Computed values

crystal	space group	functional	remark	result
NdAlGe2O7	P21/c	r2SCAN shifted to the HSE06 gap	4f levels left out	photon energy hν at the 1 per micron onset of direct absorption 5.80 eV; calculated E_onset − E_g 0.43 eV; photon energy hν at the 10 per micron onset of direct absorption 6.63 eV; α_direct at λ = 589 nm 0.00 per μm; theoretical maximum power conversion efficiency of a 0.5 μm thick solar cell from direct absorption 0.0 %
Cs3CePm2S6	C2/m	r2SCAN+rVV10 shifted to the HSE06 gap	4f levels left out	photon energy hν at the 1 per micron onset of direct absorption 3.19 eV; calculated E_onset − E_g 0.43 eV; photon energy hν at the 10 per micron onset of direct absorption 5.14 eV; α_direct at λ = 589 nm 0.00 per μm; theoretical maximum power conversion efficiency of a 0.5 μm thick solar cell from direct absorption 3.4 %
Hf2ON2	C2	r²SCAN	-	conduction-band effective mass 1.60 m₀
SrHfO3	P4/mbm	r²SCAN	-	Hf 5d electron count per atom (filled states) 1.8; DOS-weighted average of E − E_VBM over occupied Hf 5d states -2.85 eV; O 2p electron count per atom (filled states) 5.1; DOS-weighted average of E − E_VBM over occupied O 2p states -1.79 eV
C15H16AgN3O3S	P-1	r2SCAN+rVV10	-	energy spacing of the two uppermost valence bands 0.01 eV
Li2CuSn2	I4_1/amd	r²SCAN	-	density of states at the Fermi energy including spin-orbit interaction 0.25 per eV per atom
YVFe2	P4/mmm	r²SCAN	-	ε_2 at 0.5 eV excluding the intraband (Drude) term 73; ε_2 at 0.75 eV excluding the intraband (Drude) term 41; ε_2 at 1 eV excluding the intraband (Drude) term 31; ε_2 at 1.25 eV excluding the intraband (Drude) term 31; ε_2 at 1.5 eV excluding the intraband (Drude) term 29; ε_2 at 2 eV excluding the intraband (Drude) term 23
Cs2Ni3S4	Fmmm	r²SCAN	-	principal component of the electric field gradient at the cesium site -5.49 ×10²¹ V/m²; EFG asymmetry parameter η at the Cs site 0.51; magnitude of the Cs quadrupole coupling constant 0.455 MHz; Cs NQR frequency ν_NQR (highest line) 0.095 MHz; principal component of the electric field gradient at the sulfur site -1.97 ×10²¹ V/m²; EFG asymmetry parameter η at the S site 0.19
Pt3Au	Pm-3m	r²SCAN	-	mean atomic volume 15.8 Å^3/atom
CaSc2Ni9	R-3m	r²SCAN	-	formation energy per atom -0.31 eV atom⁻¹
LaCoO3	Pnma	r2SCAN+U	-	Bader partial charge averaged over Co sites 1.54 e; Bader partial charge averaged over O sites -1.24 e
C12H20N2O2	C2/c	r2SCAN+rVV10	-	electron effective mass for density of states calculations 8.0 m₀; effective conduction band density of states (300 K) 5.7e+20 cm⁻³; energy of the next same-spin conduction band above the lowest conduction band 0.00 eV; energy of the opposite-spin conduction band minimum above the CBM 2.49 eV; hole effective mass m_h* 33 m₀; effective hole mass for density of states calculations 13 m₀
BaYSe2F	P4/mmm	r2SCAN+rVV10	-	formation energy per atom -2.88 eV atom⁻¹
CuAgAu3	C2/m	r²SCAN	-	ρλ along the worst axis 11.5 ×10⁻¹⁶ Ω m²
Tl3Bi2PuSe6	C2/m	r2SCAN+rVV10 shifted to the HSE06 gap	-	calculated E_onset − E_g 0.82 eV; photon energy hν at the 10 per micron onset of direct absorption 2.56 eV; α_direct at λ = 589 nm 1.8 per μm; theoretical maximum power conversion efficiency of a 0.5 μm thick solar cell from direct absorption 10.8 %
Hf4Zr3Ti	Pmm2	r²SCAN	-	mean atoms-in-molecules (AIM) basin volume for Hf 21.8 Å^3; mean atoms-in-molecules (AIM) basin volume for Zr 23.3 Å^3; mean atoms-in-molecules (AIM) basin volume for Ti 18.3 Å^3
MoPt2Cu	Pmmm	r²SCAN	-	mean atomic volume 14.4 Å^3/atom
Sc5Mg4Co2	Pbam	r²SCAN	-	Drude plasma frequency 1.81 eV; root-mean-square Fermi velocity 1.83 ×10⁵ m/s; bulk resistivity × electron mean free path 31.3 ×10⁻¹⁶ Ω m²; smallest principal plasma frequency 0.95 eV; ω_p,max 2.38 eV; resistivity–mean free path product along the best axis 19.9 ×10⁻¹⁶ Ω m²
K2Ag2SiS4	Fddd	r²SCAN	-	calculated VBM–CBM gap 2.71 eV
Ba2PbAs2O6	R-3m	r²SCAN	-	conduction-band effective mass 1.10 m₀
NiRhSi	P4/nmm	r²SCAN	-	Ni-3d N(E_F) per eV per Ni atom 0.77; Rh-4d N(E_F) per eV per Rh atom 0.79; Si-3p N(E_F) per eV per Si atom 0.21
Ag6InGa8	R-3	r²SCAN	-	L* value 91; redness (a*) 0.00; CIELAB b* 0.00; CIE 1976 a,b chroma 0.00
Rb2LiInAs2	Ibam	r2SCAN+rVV10	-	mean atomic volume 28.5 Å^3/atom
MnC6H2O4N2·2H2O	P-1	r2SCAN+rVV10	-	formation energy per atom -0.75 eV atom⁻¹